First-principles data

| formula | space group | system | functional | result | experiment |
|---|---|---|---|---|---|
| FeB-type hafnium monosilicide | - | V_{Si}^0, 32-atom supercell | LDA | DOS near EF (about ±0.4 eV) 0.412 states/eV per atom | - |
| YNbO4 | P2/c | - | r2SCAN | calculated minimum direct energy gap 4.179 eV | YNbO4 (C2/c): optical gap 4.4 eV (luminescence excitation spectrum) |
| 3R-WS2 | R3m | sheet, 1 layer | PBEsol | CBM depth below vacuum 3.65 eV | - |
| zinc-blende InSb | F-43m | (110) surface, 14.1 Å film | PET-MAD-S 1.6 (machine-learned potential) | surface formation energy 0.47 J/m^2 | - |